amorphous In-Ga-Zn oxide (In:Ga:Zn = 3:1:2), O vacancy (charge +1; the missing O was bonded to 2 In and 1 Ga; nearest metals Ga at 1.7 Å, In at 2.1 Å, In at 2.4 Å, Ga at 3.4 Å and Zn at 3.5 Å)
functional: LAK on r²SCAN geometries
remark: not checked against measurements; a learned potential made the glass; this form is never the stable one in HSE06
standard deviation of the full EPR spectrum due to In, Ga and H hyperfine splittings: 107.8 mT
standard deviation σ of the entire In, Ga and H hyperfine pattern in ESR after removing the nucleus with the largest contribution: 74.1 mT
spin participation ratio (as a fraction of a cell of about 170 atoms): 0.048

low-density amorphous InGaZnO4 (5.53 g/cm³), O vacancy holding one H (charge 0; as H on metal; the missing O was bonded to 1 In and 2 Ga; nearest metals Ga at 1.6 Å, In at 2.1 Å, Ga at 2.4 Å, In at 3.5 Å and Zn at 3.5 Å)
functional: DFT (r2SCAN)
remark: not checked against measurements; a learned potential made the glass; this form is never the stable one in HSE06
standard deviation of the full EPR spectrum due to In, Ga and H hyperfine splittings: 55.9 mT
standard deviation σ of the entire In, Ga and H hyperfine pattern in ESR after removing the nucleus with the largest contribution: 17.4 mT
spin participation ratio (as a fraction of a cell of about 170 atoms): 0.043

amorphous multicomponent oxide with In, Ga and Zn cations in a mole ratio of 1:2:1, O vacancy (charge +1; the missing O was bonded to 1 In, 1 Ga and 1 Zn; nearest metals In at 1.9 Å, Zn at 2.0 Å, Ga at 2.6 Å, Ga at 3.7 Å and Ga at 3.9 Å)
functional: LAK on r²SCAN geometries
remark: not checked against measurements; a learned potential made the glass; this form is never the stable one in HSE06
standard deviation of the full EPR spectrum due to In, Ga and H hyperfine splittings: 597.7 mT
standard deviation σ of the entire In, Ga and H hyperfine pattern in ESR after removing the nucleus with the largest contribution: 2.2 mT
spin participation ratio (as a fraction of a cell of about 170 atoms): 0.025

amorphous multicomponent oxide with In, Ga and Zn cations in a mole ratio of 5:1:3, O vacancy (charge +1; the missing O was bonded to 3 In and 1 Zn; nearest metals Zn at 1.8 Å, In at 2.2 Å, In at 2.3 Å, In at 2.5 Å and In at 3.6 Å)
functional: DFT (r2SCAN)
remark: not checked against measurements; a learned potential made the glass; it may ionize in a larger cell; this form is never the stable one in HSE06
standard deviation of the full EPR spectrum due to In, Ga and H hyperfine splittings: 63.4 mT
standard deviation σ of the entire In, Ga and H hyperfine pattern in ESR after removing the nucleus with the largest contribution: 23.5 mT
spin participation ratio (as a fraction of a cell of about 170 atoms): 0.081

a-InZnO (In:Zn = 1:2), O vacancy (charge +1)
functional: LAK on r²SCAN geometries
remark: not checked against measurements; a learned potential made the glass; such forms are almost never the stable ones; most sites may ionize in a larger cell; some sites aren't minima in HSE06
SD of the complete ESR hyperfine pattern from In, Ga and H (17-site average): 182.1 mT
standard deviation σ of the entire electron paramagnetic resonance spectrum due to indium, gallium and hydrogen hyperfine splittings, smallest of 17 sites: 12.3 mT
highest root-mean-square width of the overall ESR hyperfine envelope from In, Ga and H nuclei among 17 sites: 377.9 mT
1σ spread over 17 sites in the rms width of the full EPR spectrum due to In, Ga and H hyperfine splittings: 104.1 mT

a-GaZnO (Ga:Zn = 1:2), O vacancy (charge +1; the missing O was bonded to 1 Ga and 2 Zn; nearest metals Ga at 1.9 Å, Zn at 2.2 Å, Zn at 2.3 Å, Zn at 3.3 Å and Zn at 3.4 Å)
functional: HSE06 on r²SCAN geometries
remark: not checked against measurements; a learned potential made the glass; this form is never the stable one in HSE06
standard deviation of the full EPR spectrum due to In, Ga and H hyperfine splittings: 56.6 mT
standard deviation σ of the entire In, Ga and H hyperfine pattern in ESR after removing the nucleus with the largest contribution: 1.8 mT
spin participation ratio (as a fraction of a cell of about 160 atoms): 0.038

a-InZnO (In:Zn = 2:1), interstitial H (charge 0; as H on metal; nearest metals Zn at 1.7 Å, Zn at 2.4 Å, In at 2.8 Å, In at 3.1 Å and Zn at 3.2 Å)
functional: DFT (r2SCAN)
remark: not checked against measurements; a learned potential made the glass; the structure isn't a minimum in HSE06; this form is never the stable one in HSE06
standard deviation of the full EPR spectrum due to In, Ga and H hyperfine splittings: 18.6 mT
standard deviation σ of the entire In, Ga and H hyperfine pattern in ESR after removing the nucleus with the largest contribution: 7.4 mT
spin participation ratio (as a fraction of a cell of about 170 atoms): 0.033

non-crystalline Ga2O3, interstitial H (charge 0; as unbonded H; nearest metals Ga at 2.4 Å, Ga at 2.4 Å, Ga at 2.5 Å, Ga at 2.7 Å and Ga at 3.0 Å)
functional: DFT (r2SCAN)
remark: not checked against measurements; a learned potential made the glass; this form is never the stable one in HSE06
standard deviation of the full EPR spectrum due to In, Ga and H hyperfine splittings: 23.7 mT
standard deviation σ of the entire In, Ga and H hyperfine pattern in ESR after removing the nucleus with the largest contribution: 3.7 mT
spin participation ratio (as a fraction of a cell of about 180 atoms): 0.017